Compound  Case  Theory  Adiabatic ionization energy [eV]
gaseous AlH2  name: aluminium dihydride  PBE0-D3(BJ)//ωB97X-D3(BJ)  7.22